DFT results

| Compound | Symmetry | Case | Method | Remark | Formation energy E_f [eV] |
|---|---|---|---|---|---|
| ordered Sn0.25Si0.25Ge0.5 | P3m1, No. 156 | neutral germanium monovacancy (VGe) (next to 3 Ge and 1 Sn), 36-atom simulation cell, with respect to the elemental phases | r2SCAN | doubtful: it includes the strain energy of another functional's geometry | 2.5 |
| Hf1 Se3 Ta1 Te1 | Pm, No. 6 | neutral tellurium-on-selenium antisite defect (TeSe) (site 4 of 6), 24-atom simulation cell, with respect to the elemental phases | PBE+D3(BJ) | - | 0.8 |
| ordered Sn0.2Si0.8C | P3m1, No. 156 | neutral silicon monovacancy (VSi) (site 3 of 4), 30-atom simulation cell, with respect to the elemental phases | PBEsol | - | 7.4 |
| ordered Ga0.2Al0.8P | Imm2, No. 44 | neutral phosphorus-on-aluminum antisite defect (PAl) (site 2 of 2), 30-atom simulation cell, with respect to the elemental phases | WC | doubtful: it includes the strain energy of another functional's geometry | 2.9 |